Computed values

formula & case & theory & remark & log10 uptake rate on W(110) minus log10 uptake rate on Si$_{3}$N$_{4}$ at 150 °C & log10 uptake rate on W(110) minus log10 uptake rate on Si$_{3}$N$_{4}$ at 250 °C & log10 uptake rate on W(110) minus log10 uptake rate on Si$_{3}$N$_{4}$ at 350 °C \\
\hline
bare W(110) versus amorphous Si$_{3}$N$_{4}$ with 4.3 NH$_{2}$ and 4.3 NH per nm² & initial uptake of tetrakis(ethylmethylamido)hafnium after the inhibitor aniline (100 Pa; a layer with a one-molecule gap in each cell wherever it stays), precursor at 10 Pa & transition-state theory on optB88-vdW//r2SCAN+rVV10 (no better than guessing on published processes) & r2SCAN+rVV10 missed its lab check on sticking probabilities; first steps on ideal surfaces, not a film's selectivity; one patch of a glass that a learned potential made; the slab has a lower form; this approach missed its lab check on selectivity; uptake on W(110) may be too high & 0.0 & 0.3 & 1.1 \\